- Si3Ge in the P-4m2 structure with 1.56% substitution of Ge by P (dopant density 1.9×10²⁰ cm⁻³), ordered alloy, periodic array of neutral dopants, at the undoped r2SCAN lattice, no spin-orbit coupling: LAK on r²SCAN geometries (remark: the same calculation in HSE06 missed its lab check; the sampled k-points may miss some valleys) optical effective mass (undoped host with as many electrons in jellium) 0.444 m_e, unscreened plasma energy (undoped host with as many electrons in jellium) 0.765 eV
- P-doped 2H-MoS2 (P63/mmc) with 2.08% of S sites substituted (7.7×10²⁰ cm⁻³), bulk layered crystal, periodic array of neutral dopants, at the undoped r2SCAN+rVV10 lattice, no spin-orbit coupling: HSE06 on r²SCAN+rVV10 geometries (remark: this method missed its lab check) optical effective mass (undoped host with as many holes in rigid bands) 0.802 m_e, unscreened plasma energy (undoped host with as many holes in rigid bands) 1.15 eV